Zr4In2N (No. 141), (101)-oriented surface, t_film = 8.7 Å / DFT-HSE06 / electronic DOS in a window of about ±0.2 eV centered on the Fermi energy 0.624 states/eV per atom
LuPb2 (No. 139), (100)-oriented surface, t_film = 9.6 Å / DFT-r2SCAN / electronic DOS in a window of about ±0.2 eV centered on the Fermi energy 0.853 states/eV per atom
L12 VPd3, (111)-oriented surface, t_film = 11.1 Å / PET-OMat-S (machine-learned potential) / surface energy γ 1.47 J/m^2
ZrTi2Se6, nanosheet / DFT-r2SCAN / electron affinity χ 5.41 eV